Task: estimate the PET-OMat-S (machine-learned potential) result for Mg2TaIn (P4/mmm).
Answer: elastic constant C44 68.03 GPa, Poisson's ratio (Hill average) 0.198, longitudinal speed of sound in a polycrystal 4.590 km/s, transverse speed of sound in a polycrystal 2.816 km/s and elastic Debye temperature 342.4 K

Q: What does DFT (r2SCAN) give for rock-salt TiC (Fm-3m) (-0.75% uniaxial strain along [001])?
A: The lowest optical phonon at the zone centre (negative if imaginary) is 505.7 cm⁻¹, the resistivity from phonons at 300 K (in the basal plane) is 11.76 μΩ cm, the resistivity from phonons at 300 K (along c) is 11.30 μΩ cm, the electron-phonon coupling constant λ is 0.206 and the electrons' mean free path at 300 K is 23.14 nm.
When unstrained TiC (Fm-3m) is measured, the resistivity is 60 μΩ cm (298 K). When unstrained TiC (cubic (A1), Fm-3m) is measured, the resistivity is 68 μΩ cm.